DFT results

At the PBEsol level, a (100) film of Co2PtNi3Al6 (about 12 Å thick ({102} on the underlying tetragonal axes), with Ru for the outermost Co) shows a computed band gap of 0.00 eV.
According to LDA, cubic ScPtAgZn (space group F-43m) has a computed band gap of 0.00 eV.
According to HSE06, a monoclinic Ti₆CN₃(001) slab (space group P2₁/m) (film thickness 8.3 Å) has a computed band gap of 0.00 eV.
According to HSE06, CdHgZn8S2Te8 (space group Cm) has a computed band gap of 0.92 eV.
At the HSE06 level, tetragonal Mg₄Pt₅Cu (space group P4/mmm) shows a computed band gap of 0.00 eV.
At the HSE06 level, monoclinic Cs₂SnHg₂Te₄ (space group C2/m) shows a computed band gap of 0.76 eV.
According to r2SCAN+SOC, tetragonal AgCuZn₂ (space group I-4m2) has a computed band gap of 0.00 eV.
At the HISS+SOC level, Ti3Fe2Ru4Si3 (space group Imm2) shows a computed band gap of 1.44 eV.
At the HSE06 level, a tetragonal Al₂TeSe₄(100) slab (space group I4/m) (film thickness 11.2 Å) shows a computed band gap of 1.81 eV.
According to HSE03, a tetragonal Ag₂GaBO₄(100) slab (space group I-4) (film thickness 9.7 Å) has a computed band gap of 1.99 eV.
At the DD-r2SCANH level, orthorhombic K₂TeI₃Br (space group Fmm2) shows a computed band gap of 3.23 eV.
At the r2SCAN+SOC level, hexagonal Y₃CuAl₃Si₂ (space group P-62m) shows a computed band gap of 0.00 eV.
According to HSE06, monoclinic CoCu₃Sn₆ (space group P2₁/c) has a computed band gap of 0.00 eV.
According to HSE06, AgCuGeSe3 (space group Cc) has a computed band gap of 0.49 eV.
According to TASK, the (11-20) surface of Hf3ZrCN2 (space group R3m) (8.0 Å film) has a computed band gap of 0.00 eV.
According to HSE06, orthorhombic LiCu₃AgZn₄ (space group Imm2) has a computed band gap of 0.00 eV.
At the HSE06 level, the (010) surface of BaPd2Al5 (space group Immm) (7.3 Å film) shows a computed band gap of 0.00 eV.
According to HSE06, tetragonal LiHg₂GaTe₄ (space group I-42m) has a computed band gap of 1.20 eV.
At the HSE06+D3(BJ) level, an isolated sheet of monoclinic Sb₂SSeI₂ (space group Pm) (number of layers: 1) shows a computed band gap of 1.91 eV.
According to PBE0-1/3, In6Al3GaP10 (space group Pm) has a computed band gap of 3.10 eV.
According to r²SCAN, triclinic Hf₄NbMoC₂N₄ (space group P1) has a computed band gap of 0.00 eV.
At the rev-vdW-DF2 level, cubic YScIrNi (space group F-43m) shows a computed band gap of 0.00 eV.
At the HSE06 level, an orthorhombic PdAu(100) slab (space group Pmma) (film thickness 4.7 Å) shows a computed band gap of 0.00 eV.
At the PBEsol+DMFT level, trigonal Cs₂PtNiH₆ (space group P-3m1) shows a computed band gap of 0.00 eV.